Simulation summary

With GW (G0W0 from PBE), we obtain for ordered Ba0.5Sr0.5HfO3 in #123 a computed band gap Eg of 5.19 eV.